Simulation summary

Formula  Space group  System  Theory  Remark  Result
ZrSSe  P3m1  neutral S vacancy (site 1 of 3), 36-atom cell  PBE+D3(BJ)  doubtful: the moment doesn't fit the electron count, so bands are partly filled on this k-mesh  net spin moment of the cell 1.768 μB; largest spin moment on one atom 0.182 μB
InAl4P3As2  R3m  neutral Al-on-P antisite (next to 3 Al and 1 In), 40-atom cell, from the pure elements  r2SCAN  doubtful  defect formation energy 3.81 eV